Within r2SCAN, Rh2CrSn (I4/mmm) is found to have an avg. Bader vol. (Rh) of 17.3 Å³, an avg. Bader vol. (Cr) of 10.6 Å³ and an avg. Bader vol. (Sn) of 15.4 Å³.